First-principles data

Formula & Space group & Case & Functional & Result \\
\hline
VAu & P4/nmm & - & GGA-PBEsol & softest optical mode frequency at q = 0 (negative if unstable) 100.1 1/cm \\
tetragonal NiAu & P4/nmm, No. 129 & under 8 GPa & PBEsol+DMFT & calculated energy gap 0.00 eV \\
tetragonal Ti3MoRh2 & P4/mmm, No. 123 & - & GGA-PBEsol & atomic volume 14.7 Å^3/atom \\
tetragonal Ti2ZrVGe2 & P-4m2, No. 115 & -1.5% biaxial (001) strain at constant perpendicular cell length & DFT-LDA & density of states within about 0.2 eV of the Fermi energy 0.810 states/eV per atom \\